First-principles data

## one Co atom adsorbed on two Cu monolayers grown pseudomorphically on Ru(0001)
r2SCAN+rVV10 results
remark: the added element's arrangement is assumed
distance to the closest Cu atom at the energetically most favorable site: 2.30 angstrom
z_ad − z_top(clean) at the lowest-energy site: 1.12 angstrom
net Bader charge at the lowest-energy adsorption site: 0.16 e
absolute Hirshfeld spin moment of the adatom at its most stable site: 2.10 Bohr magnetons
hcp−fcc hollow-site energy difference: -0.055 eV

## isolated Ru adatom on one Cu layer pseudomorphic with Pt(111)
r2SCAN+rVV10 results
remark: the adatom is metastable, as it's lower once it enters or rearranges the surface; it's partly embedded in the top layer; functionals disagree on its spin; the added element's arrangement is assumed
distance to the closest Cu atom at the energetically most favorable site: 2.37 angstrom
z_ad − z_top(clean) at the lowest-energy site: 0.87 angstrom
net Bader charge at the lowest-energy adsorption site: 0.13 e
absolute Hirshfeld spin moment of the adatom at its most stable site: 2.39 Bohr magnetons